Computed values

We ran r²SCAN+rVV10 on the ligand transfer F* + Zn(C2H5)2 → C2H5* + ZnF(C2H5), which hands C2H5 to a top Al atom (originally bonded to 2 O and 2 F) on fluorinated α-Al2O3(0001), with 10.2 F per nm² (1.37 nm² cell) (remark: the starting site has a lower form) and found that its Bader charge on the reacting Al atom in the transition state is 2.54 e, its Bader charge on the reacting F atom in the transition state is -0.84 e, its Bader charge on the reacting Zn atom in the transition state is 0.98 e and its Bader charge on the reacting C atom in the transition state is -0.74 e.